Calculated properties

formula; space group; case; theory; mean distance to the nearest neighbour [Å]; shortest distance from Zn to its first shell of neighbours [Å]; longest distance from Zn to its first shell of neighbours [Å]
CdZnAl4O8; Cm; +1.12% shear strain between [010] and [100]; DFT-PBEsol; 1.912; 1.945; 1.992